First-principles data

[rev-vdW-DF2] Li2IrCd in F-43m, same cell size and shape as Li2IrGa: mean density of states in a window of roughly ±0.2 eV centred on EF = 0.287 states/eV per atom, average Fermi velocity = 6.204 10⁵ m/s
[revPBE+D3(BJ)] La2CuAl in P4/mmm: mean density of states in a window of roughly ±0.2 eV centred on EF = 0.866 states/eV per atom, average Fermi velocity = 3.221 10⁵ m/s
[vdW-DF-cx] IrRh in P4/mmm, biaxial ε∥ = -1.5%, (001) plane: mean density of states in a window of roughly ±0.2 eV centred on EF = 1.083 states/eV per atom, average Fermi velocity = 6.256 10⁵ m/s, energy difference ΔE with respect to the unstrained lattice = 12.53 meV per atom, avg. in-plane stress (+ = tension) = -10.06 GPa
[PBEsol] CuBiTe2 in R-3m, at 3 GPa: mean density of states in a window of roughly ±0.2 eV centred on EF = 0.355 states/eV per atom, average Fermi velocity = 7.622 10⁵ m/s
[PBEsol] cubic SRO (remark: doubtful): mean density of states in a window of roughly ±0.2 eV centred on EF = 0.609 states/eV per atom, highest spin moment of any atom = 0.925 μB; vs observed: SrRuO3 (perovskite, Pnma): ordered moment 1.4 μB (for Ru, neutron diffraction)
[PBE+D3] fluorite-type Al2Cu: mean density of states in a window of roughly ±0.2 eV centred on EF = 0.280 states/eV per atom, average Fermi velocity = 11.50 10⁵ m/s
[LAK] elemental silver in Fm-3m, at 3 GPa: mean density of states in a window of roughly ±0.2 eV centred on EF = 0.269 states/eV per atom, average Fermi velocity = 14.49 10⁵ m/s, direction-averaged Drude plasma frequency = 9.091 eV, ⟨ρλ⟩ (orientational average) = 8.886 10⁻¹⁶ Ω m²; vs observed: Ag (Fm-3m) at ambient pressure: plasma energy 9.2 eV (Drude plasma energy)
[LDA] FeMn2Ni in P4/mmm, same cell size and shape as FePt2Ni (remark: doubtful): mean density of states in a window of roughly ±0.2 eV centred on EF = 2.249 states/eV per atom, highest spin moment of any atom = 1.744 μB
[PBEsol] AlB2-type titanium diboride, biaxial ε∥ = -2%, (11-20) plane: mean density of states in a window of roughly ±0.2 eV centred on EF = 0.115 states/eV per atom, energy difference ΔE with respect to the unstrained lattice = 14.68 meV per atom, avg. in-plane stress (+ = tension) = -14.42 GPa
[WC] tungsten disilicide in Fm-3m: mean density of states in a window of roughly ±0.2 eV centred on EF = 0.734 states/eV per atom, average Fermi velocity = 4.985 10⁵ m/s
[PBE] Li3Hg in Pm-3m: mean density of states in a window of roughly ±0.2 eV centred on EF = 0.366 states/eV per atom, average Fermi velocity = 8.260 10⁵ m/s
[PBE+SOC] WSiC2 in P3m1, shear strain of +4.5% between the [1-100] and [0001] directions: mean density of states in a window of roughly ±0.2 eV centred on EF = 0.317 states/eV per atom
[rev-vdW-DF2] AuCuSnBi in P3m1: mean density of states in a window of roughly ±0.2 eV centred on EF = 0.457 states/eV per atom, average Fermi velocity = 7.894 10⁵ m/s
[vdW-DF-C09] hafnium ditelluride in P-3m1: mean density of states in a window of roughly ±0.2 eV centred on EF = 0.282 states/eV per atom, average Fermi velocity = 5.120 10⁵ m/s, direction-averaged Drude plasma frequency = 2.798 eV, Drude plasma energy ħω_p along the c axis = 1.912 eV, ⟨ρλ⟩ (orientational average) = 36.13 10⁻¹⁶ Ω m², (ρλ)_ab = 28.77 10⁻¹⁶ Ω m²
[PBE] ordered Hf0.25Ti0.75Si in Pm: mean density of states in a window of roughly ±0.2 eV centred on EF = 0.287 states/eV per atom
[vdW-DF-cx] FePtPdNi in R3m, biaxial ε∥ = -1%, (10-10) plane: mean density of states in a window of roughly ±0.2 eV centred on EF = 0.992 states/eV per atom, average Fermi velocity = 3.439 10⁵ m/s, spin polarisation near the Fermi level = -45.05 %, highest spin moment of any atom = 2.792 μB
[r²SCAN] TiRuCN in R3m: mean density of states in a window of roughly ±0.2 eV centred on EF = 0.585 states/eV per atom, average Fermi velocity = 2.762 10⁵ m/s
[PBE] WReO6 in P4/mmm, +3.6% shear strain between [001] and [100]: mean density of states in a window of roughly ±0.2 eV centred on EF = 0.172 states/eV per atom, energy difference ΔE with respect to the unstrained lattice = 3.717 meV per atom, τ = 2.388 GPa
[PBEsol] CoNi2Si6 in P-3m1: mean density of states in a window of roughly ±0.2 eV centred on EF = 0.192 states/eV per atom
[PBE] HfNi2Si2 in I4/mmm, biaxial ε∥ = +2.4%, (001) plane: mean density of states in a window of roughly ±0.2 eV centred on EF = 0.485 states/eV per atom, energy difference ΔE with respect to the unstrained lattice = 9.623 meV per atom, avg. in-plane stress (+ = tension) = 4.724 GPa
[revPBE] MnCoNiGe in F-43m: mean density of states in a window of roughly ±0.2 eV centred on EF = 0.908 states/eV per atom, average Fermi velocity = 2.945 10⁵ m/s, spin polarisation near the Fermi level = -46.86 %, highest spin moment of any atom = 3.373 μB
[r²SCAN] Ti2WCu3 in P3m1, at 15 GPa: mean density of states in a window of roughly ±0.2 eV centred on EF = 0.911 states/eV per atom
[r²SCAN] MoAl in Cmmm: mean density of states in a window of roughly ±0.2 eV centred on EF = 0.526 states/eV per atom, average Fermi velocity = 7.023 10⁵ m/s
[PBE] Co2HfPt2 in I4/mmm: mean density of states in a window of roughly ±0.2 eV centred on EF = 0.843 states/eV per atom, spin polarisation near the Fermi level = -49.41 %, highest spin moment of any atom = 1.725 μB
[RPBE] PbHfH6 in C2/m: mean density of states in a window of roughly ±0.2 eV centred on EF = 0.102 states/eV per atom
[PBEsol] Zr4CN3 in Pm-3m, -4.5% biaxial strain in the (001) plane, other dimensions held: mean density of states in a window of roughly ±0.2 eV centred on EF = 0.263 states/eV per atom, avg. in-plane stress (+ = tension) = -40.68 GPa
[PBE] Cu6AlGa in Pmm2, at 10 GPa: mean density of states in a window of roughly ±0.2 eV centred on EF = 0.301 states/eV per atom
[rVV10] GeSb2S4 in R3m, same cell size and shape as GeSb2Se4 (remark: doubtful): mean density of states in a window of roughly ±0.2 eV centred on EF = 0.109 states/eV per atom
[PBE] Pt2GeSi in P21/m, +1.5% biaxial strain in the (010) plane: mean density of states in a window of roughly ±0.2 eV centred on EF = 0.281 states/eV per atom, energy difference ΔE with respect to the unstrained lattice = 4.446 meV per atom, avg. in-plane stress (+ = tension) = 2.784 GPa
[r²SCAN] CsCl-type ruthenium monosilicide (remark: doubtful): mean density of states in a window of roughly ±0.2 eV centred on EF = 0.102 states/eV per atom
[PBEsol] tungsten phosphide in P-6m2, biaxial ε∥ = +1.5%, (0001) plane: mean density of states in a window of roughly ±0.2 eV centred on EF = 0.415 states/eV per atom, average Fermi velocity = 6.396 10⁵ m/s, energy difference ΔE with respect to the unstrained lattice = 7.924 meV per atom, avg. in-plane stress (+ = tension) = 5.801 GPa
[rev-vdW-DF2] TaIrS4 in P2/m: mean density of states in a window of roughly ±0.2 eV centred on EF = 0.241 states/eV per atom